At the HSE06 on r²SCAN geometries level, an O atom (bonded to 1 In, 1 Ga and 1 Zn; 2.49 Å from the defect) at interstitial H (charge -1; as a hydroxyl; nearest metals Zn at 2.6 Å, Zn at 2.7 Å, In at 2.7 Å, Ga at 3.1 Å and Ga at 3.3 Å) in amorphous InGaZnO4 (remark: such values missed their lab check; a learned potential made the glass; metals trap two of the electrons, and in HSE06 such forms are almost never as stable as charge +1; includes a lasting rearrangement of the glass) shows an electric quadrupole coupling constant C_Q of the O-17 nucleus of -5.09 MHz.
At the r²SCAN+rVV10 level, butylamine adsorbed on amorphous SiO2 with 4.1×10¹⁴ OH/cm² (1.45 nm² cell) (remark: one patch of a glass that a learned potential made; the slab has a lower form) shows a shift in the slab cell's dipole moment caused by adsorption (positive end towards vacuum counted as positive) of 0.06 e Å, an adsorption-energy ZPE correction of 0.03 eV and an entropy of adsorption in the harmonic approximation at 250 °C and 1 bar of -193 J/(mol K).
According to r2SCAN, V on Ru's site at the I2 stacking fault on (0001) in Ru in P63/mmc (remark: this method missed its lab check; the reference site may not be converged) has a Δγ per 1% of sites (dilute random solution estimate) of -5.9 mJ/m².
At the ωB97M-V//ωB97X-D3(BJ) level, vapor-phase SiH4 addition to WOF4 producing WH(SiH3O)F4 shows an Eckart κ(T) for the highest transition state at T = 100 °C of 1.1, an Eckart κ(T) for the highest transition state at T = 200 °C of 1.1, an Eckart κ(T) for the highest transition state at T = 300 °C of 1 and an Eckart κ(T) for the highest transition state at T = 400 °C of 1.